Calculated properties

[HSE06] AgLiRb4O4 (C2/m): computed band gap = 2.89 eV
[HSE06] KPF6 (R-3): computed band gap = 10.08 eV
[PBE] D019 Co3Pt (P63/mmc): computed band gap = 0.00 eV
[DD-r2SCANH] beryllium carbonate (Pma2): computed band gap = 10.77 eV
[HSE06] GaInCu2Se4 (I-4): computed band gap = 1.12 eV
[DD-r2SCANH with spin-orbit coupling] LISe (R-3m): computed band gap = 1.93 eV; vs expt.: LiInSe2 (orthorhombic, Pna21): band gap 2.86 eV (direct)
[HSEsol] sodium zinc antimonide (P-6m2): computed band gap = 0.46 eV
[r2SCAN+U] CrFeCsO4 (Pna2_1): computed band gap = 1.00 eV
[r²SCAN] YLuSe2F2 (Immm): computed band gap = 2.82 eV
[r²SCAN] Zn5Au3Ir (I4mm): computed band gap = 0.00 eV
[HSE06] TcPb2LiO5 (I4mm): computed band gap = 2.28 eV
[r²SCAN] Lu5Na2Rb3O10 (C2/m): computed band gap = 3.93 eV
[HSE06] HP-bismuth trioxide (P31c): computed band gap = 2.58 eV; vs expt.: Bi2O3 (P21/c): band gap 2.8 eV (approximate)
[DD-r2SCANH with spin-orbit coupling] Li3BAs2Se8 (P-4): computed band gap = 1.95 eV
[r²SCAN] MnTiB (P-62m): computed band gap = 0.00 eV
[r²SCAN] PmCl2F (C2/c) (remark: 4f levels left out): computed band gap = 5.37 eV
[rev-vdW-DF2] PbSrTe2 (R-3m): computed band gap = 1.52 eV
[HSE06] Bi2TbO4Br (P4/mmm) (remark: 4f levels left out): computed band gap = 2.20 eV
[HSE06 with spin-orbit coupling] Rb2Te2 (Pbam): computed band gap = 1.59 eV
[DD-r2SCANH with spin-orbit coupling] RbMgCO3F (P-62m): computed band gap = 9.57 eV
[r²SCAN] Be2LiRbH6 (C2): computed band gap = 4.71 eV
[r²SCAN] Co3F8 (Cmmm): computed band gap = 0.00 eV
[HSE06] Si2O3Br2 (C2): computed band gap = 6.27 eV
[HSEsol] AlInCaTe4 (I-4): computed band gap = 2.63 eV